Simulation summary

interstitial O near the interface of SiO2 on Si0.5Ge0.5(001) strained to Si, z = 2.4 Å into a-SiO2 (z = 0 at interface 1), nearest bonded atoms 2 Si at q = 0 and 2 Si at q = -2 / TASK (remark: one site in one model; shallow levels aren't counted; includes a wider rearrangement of the stack; its depth differs with its charge) / stable charge across the gap of Si0.5Ge0.5: -2 e